Simulation summary

[hybrid DFT (HSE06)] N at the O site near the Al₀.₂₅Ga₀.₇₅N(0001) interface with Al₂O₃ on top, 1.7 Å into the amorphous Al2O3 from interface 2, the N face, (000-1), of Al0.25Ga0.75N against Al2O3, at a site bonded to 3 Al (remark: one site in one model; one charge is only metastable; the glass itself may hold the carrier; a lower electronic state wasn't relaxed; includes a wider rearrangement of the stack; not converged with the cell's size; this method missed its lab check; includes rebonding): defect transition level above the valence band of Al₀.₂₅Ga₀.₇₅N for charge +3 → +2, without lattice relaxation after the transition = 1.96 eV, relaxation energy after the vertical transition from charge +3 to +2 = 1.98 eV, ΔQ (+3/+2) = 6.8 amu^½ Å